First-principles data

rSCAN run on NbCrN (P4/nmm), neutral B interstitial, 24-atom cell finished: density of states within about 0.4 eV of the Fermi level = 0.374 states/eV per atom
HSE06 run on Mg2PbMnO6 (R3), neutral O vacancy (site 2 of 2), 40-atom cell, from the pure elements (remark: doubtful: it includes the strain energy of another functional's geometry) finished: formation energy = 1.84 eV
r2SCAN+SOC run on tetragonal La₂PtAu₃Al₄ (#115), neutral La vacancy, periodic cell with 30 atoms finished: density of states within about 0.4 eV of the Fermi level = 0.511 states/eV per atom
TASK run on orthorhombic HfZrBi (#62) finished: density of states within about 0.4 eV of the Fermi level = 0.597 states/eV per atom
HSE06 run on tetragonal BaCdBiF(100) surface (#129), 9.3 Å thick film finished: calculated smallest direct gap = 0.859 eV
SevenNet-0 (machine-learned potential) run on tetragonal VMo₈ (#139) finished: shear modulus (Hill average) = 15.21 GPa, Young's modulus (Hill average) = 44.70 GPa, elastic constant C11 = 312.9 GPa, elastic constant C12 = 212.0 GPa, elastic constant C13 = 210.9 GPa, elastic constant C33 = 314.4 GPa
HISS run on cubic V₃W(110) surface (#225), 10.6 Å thick film finished: density of states within about 0.2 eV of the Fermi level = 0.886 states/eV per atom
PBEsol+DMFT run on trigonal Ta₄Nb₂C₃ (#156), neutral Nb vacancy (site 2 of 2), periodic cell with 36 atoms finished: largest lasting moment of a d shell in the paramagnet = 0.061 μB, largest instantaneous moment of a d shell = 1.681 μB